First-principles data

Task: estimate the r²SCAN+rVV10 result for SbS in P-3m1, #164.
Answer: shear modulus G 19 GPa and Young's modulus E 47 GPa

Q: What does DFT (r2SCAN) give for NbTa2C2 in C2/c, #15?
A: The shear modulus G is 142 GPa and the Young's modulus E is 359 GPa.

Q: What does r²SCAN+U give for Mo5Cu4O17 in P-1, #2?
A: The shear modulus G is 29 GPa and the Young's modulus E is 78 GPa.

Task: estimate the DFT (r2SCAN) result for LuScB2O6 in R-3, #148.
Answer: shear modulus G 77 GPa and Young's modulus E 201 GPa

Task: estimate the r²SCAN+rVV10 result for Cd2Mg2Te3Se in Cmm2, #35.
Answer: shear modulus G 14 GPa and Young's modulus E 37 GPa

Q: What does DFT (r2SCAN) give for Al2Fe2YB in P4/mmm, #123?
A: The shear modulus G is 87.4 GPa and the Young's modulus E is 207 GPa.

Task: estimate the r²SCAN+rVV10 result for zinc hexafluorostannate in R-3, #148.
Answer: shear modulus G 30 GPa and Young's modulus E 71 GPa

Task: estimate the DFT (r2SCAN) result for GaTcSc in Imma, #74.
Answer: shear modulus G 68 GPa and Young's modulus E 178 GPa

Task: estimate the DFT (r2SCAN) result for Cu2KS3 in Cmcm, #63.
Answer: shear modulus G 12 GPa and Young's modulus E 33 GPa

Q: What does DFT (r2SCAN) give for Mn3GeN in I4/mcm, #140?
A: The shear modulus G is 57 GPa and the Young's modulus E is 145 GPa.

Task: estimate the DFT (r2SCAN) result for CoNiSi4 in P4/mmm.
Answer: shear modulus G 88 GPa and Young's modulus E 228 GPa

Q: What does DFT (r2SCAN) give for orthorhombic iron tetraboride?
A: The shear modulus G is 206 GPa and the Young's modulus E is 498 GPa.

Q: What does r²SCAN+rVV10 give for NaSbI4 in C2/m?
A: The shear modulus G is 7 GPa and the Young's modulus E is 18 GPa.

Task: estimate the r²SCAN+U result for Mo3Cr2LiO12 in P-1, #2.
Answer: shear modulus G 34 GPa and Young's modulus E 89 GPa

Q: What does DFT (r2SCAN) give for NbTiAs in Pnma, #62?
A: The shear modulus G is 90 GPa and the Young's modulus E is 228 GPa.

Q: What does DFT (r2SCAN) give for ZnCaSi in P63/mmc, #194?
A: The shear modulus G is 50 GPa and the Young's modulus E is 117 GPa.

Q: What does r²SCAN+U+rVV10 give for NiTeO3 in Pnma?
A: The shear modulus G is 70 GPa and the Young's modulus E is 177 GPa.

Q: What does DFT (r2SCAN) give for ScMoSi in P-62m?
A: The shear modulus G is 78 GPa and the Young's modulus E is 198 GPa.

Q: What does r²SCAN+rVV10 give for anti-K2NiF4-type Sr4Sb2O?
A: The shear modulus G is 32 GPa and the Young's modulus E is 78 GPa.

Q: What does DFT (r2SCAN) give for Bi3CuHf5 in P63/mcm, #193?
A: The shear modulus G is 60 GPa and the Young's modulus E is 154 GPa.

Q: What does DFT (r2SCAN) give for InCu4Ca in F-43m, #216?
A: The shear modulus G is 43 GPa and the Young's modulus E is 112 GPa.

Q: What does r²SCAN+U give for MnMgNa2O4 in P2/c, #13?
A: The shear modulus G is 88 GPa and the Young's modulus E is 212 GPa.

Q: What does DFT (r2SCAN) give for CuIrB in Fdd2, #43?
A: The shear modulus G is 72 GPa and the Young's modulus E is 193 GPa.

Q: What does r²SCAN+rVV10 give for alpha-silver gallate in R-3m, #166?
A: The shear modulus G is 48 GPa and the Young's modulus E is 132 GPa.

Q: What does r²SCAN+rVV10 give for Sb3O4F in P2/c, #13?
A: The shear modulus G is 24 GPa and the Young's modulus E is 61 GPa.

Q: What does DFT (r2SCAN) give for stillwellite-type BaBAsO5?
A: The shear modulus G is 44 GPa and the Young's modulus E is 113 GPa.

Q: What does DFT (r2SCAN) give for Y2SrF8 in C2/m, #12?
A: The shear modulus G is 40 GPa and the Young's modulus E is 103 GPa.

Q: What does DFT (r2SCAN) give for MgTi4Fe3Co2 in R-3m (no spin)?
A: The shear modulus G is 105 GPa and the Young's modulus E is 264 GPa.

Task: estimate the DFT (r2SCAN) result for LaCo3GeC in P6/mmm.
Answer: shear modulus G 77.6 GPa and Young's modulus E 200 GPa

Q: What does DFT (r2SCAN) give for Nb2Ba3O7 in I4/mmm, #139?
A: The shear modulus G is 70 GPa and the Young's modulus E is 179 GPa.

Task: estimate the r²SCAN+rVV10 result for SnCu2SeS2 in Cmc21, #36.
Answer: shear modulus G 27 GPa and Young's modulus E 72 GPa

Task: estimate the DFT (r2SCAN) result for A15 V3Ir in Pm-3n.
Answer: shear modulus G 135 GPa and Young's modulus E 344 GPa